YGdH2O2 [P4/nmm, No. 129] by DFT-r2SCAN => largest atomic moment 6.86 μB, magnetisation 0.00 T, lead of parallel spins over the best other order -3 meV per magnetic atom
Ti2YLaO5S2 [I4mm, No. 107], gap: HSE06, wavelength: 589, thickness: 500 by r²SCAN with independent particles and HSE06's gap, where absorption reaches 1 per μm (remark: 0.86 eV above the gap) => photon energy at which absorption reaches 1 per μm 2.79 eV
BeSiP2 [Pna21], (100) surface by DFT-r2SCAN => surface energy 1.3 J/m²
YCa3O4 [R-3m, No. 166] by DFT-r2SCAN => contrast of the reflectance between polarisations at 633 nm 10 points, mean ε2 of the transitions between bands from 800 to 2500 nm 6.7, mean absorption of a small sphere in water from 700 to 1350 nm 23.9 μm² per μm³, mean absorption of a small sphere in water from 400 to 700 nm 23.2 μm² per μm³
YCuZn12 [Fm-3c] by DFT (LDA) => density 7.84 g/cm³, energy above competing phases -3 meV/atom, states at Fermi level 0.14 per eV per atom
CoCa2TeO6 [P21/c, No. 14] by r²SCAN+U => density 5.11 g/cm³, energy above competing phases -16 meV/atom
PtPdTeS [P42212, No. 94] by DFT-HSE06 => calculated least direct gap 0.73 eV, density 9.14 g/cm³, energy above competing phases 181 meV/atom
GaIn8Cu3Se14 [P1, No. 1], temperature: 300 by DFT-r2SCAN => lattice thermal conductivity along c at 300 K by the Boltzmann equation in r2SCAN 0.81 W/(m K)
Ag10Pd5Rh2Hf3 [P4/mmm, No. 123] by DFT-r2SCAN => phonon-limited resistivity at 300 K along the best direction in r2SCAN 15.38 μΩ cm, ratio of the highest to the lowest resistivity by direction in r2SCAN 5.43, phonon-limited resistivity at 77 K by Ziman's formula in r2SCAN 3.94 μΩ cm, rise of the phonon-limited resistivity with temperature at 300 K in r2SCAN 0.350 % per K, Drude lifetime of the electrons at 300 K in r2SCAN 19.5 fs, plasma energy in r2SCAN 3.44 eV
Hf4S7Cl [P3m1, No. 156] by r²SCAN+rVV10 => shear modulus 26 GPa, Young's modulus 63 GPa
Mn2HF3 [C2/m] by r²SCAN+U => shear modulus 27 GPa, Young's modulus 73 GPa
RhNi6Li2H9 [P-3m1, No. 164] by DFT-r2SCAN => net moment 0.0 μB per atom
ScTiRu2 [P4/mmm], (001) surface by DFT-PBEsol => work function 2.8 eV
GaZnBa [P-6m2, No. 187] by DFT-r2SCAN => energy of formation -0.4 eV per atom
CuZn2ScO4 [P-3m1], temperature: 300 by DFT-r2SCAN => lattice thermal conductivity in its best direction at 300 K by the Boltzmann equation in r2SCAN 19.79 W/(m K), mean lattice thermal conductivity with one isotope of each element at 300 K by the Boltzmann equation in r2SCAN 18.33 W/(m K), share of the heat-carrying phonons' scattering that is by four-phonon collisions at 300 K by the Boltzmann equation in r2SCAN 8.8 %, free path beyond which half of the heat is carried at 300 K by the Boltzmann equation in r2SCAN 54.3 nm, lattice thermal conductivity along a at 300 K by the Boltzmann equation in r2SCAN 19.79 W/(m K), lattice thermal conductivity along b at 300 K by the Boltzmann equation in r2SCAN 19.79 W/(m K)
Cu2SrO4 [I41/a, No. 88] by r²SCANh => calculated band gap 1.9 eV
CdAs2 [I4122] by r²SCAN+rVV10 => lattice thermal conductivity along a at 300 K by the Boltzmann equation in r2SCAN 2.72 W/(m K), lattice thermal conductivity along b at 300 K by the Boltzmann equation in r2SCAN 2.72 W/(m K), lattice thermal conductivity along c at 300 K by the Boltzmann equation in r2SCAN 5.51 W/(m K), free path beyond which half of the heat is carried at 300 K by the Boltzmann equation in r2SCAN 62.6 nm, mean lattice thermal conductivity with one isotope of each element at 300 K by the Boltzmann equation in r2SCAN 3.67 W/(m K), share of the heat-carrying phonons' scattering that is by four-phonon collisions at 300 K by the Boltzmann equation in r2SCAN 11.4 %
monazite-type YPO4 by an optimally tuned hybrid (PBE-based) => tuned share of exact exchange at short range 34.2 %, spread of the Wannier function that it's tuned on 0.88 Å²
Po3Te2 [R-3m, No. 166] by DFT-r2SCAN => spin polarisation of the current, negative for the minority spin 0.00 %, lowest plasma frequency of any direction 8.33 eV, highest plasma frequency of any direction 9.88 eV, resistivity times mean free path 8.4 10⁻¹⁶ Ω m², resistivity times mean free path, along the best axis 7.7 10⁻¹⁶ Ω m², resistivity times mean free path, along the worst axis 10.2 10⁻¹⁶ Ω m²
VCr3O6 [R32, No. 155] by r²SCAN+U+rVV10 => energy of formation -2.4 eV per atom
ordered Zr0.5Ti0.5Ta2O4N2 [P-1, No. 2], (121) face by DFT-r2SCAN => surface energy 1.3 J/m²
InNi2As [Pmmn, No. 59], pair: As In by PET-OMATPES scaled to r²SCAN, in a cluster expansion on structures that the potential relaxed and DFT didn't => disordering temperature by a learned potential's cluster expansion, scaled to DFT 1770 K, temperature of full disorder by a learned potential's cluster expansion, scaled to DFT 1860 K, share of antisites at 1000 K by a learned potential's cluster expansion, scaled to DFT 0.6 %, ordering energy by a learned potential's cluster expansion, scaled to DFT 57 meV per atom
Pt3GeO8 [C2/m, No. 12] by DFT-HSE06 => energy of formation -0.8 eV per atom
PoO3 [R-3c, No. 167] by DFT-r2SCAN => volume 14 Å³ per atom